| Compound | Space group | Case | Functional | Free-to-bound emission linewidth at 300 K (hole capture in charge state 0) [eV] |
|---|---|---|---|---|
| ZnInGaO4 | No. 160 | manganese atom occupying a zinc lattice site | DD-RSH-CAM | 0.77 |